Calculated properties

formula  space group  theory  average distance from the Nb site to its 12 nearest neighbors [angstrom]
NbAl7  P2/m  r²SCAN  2.845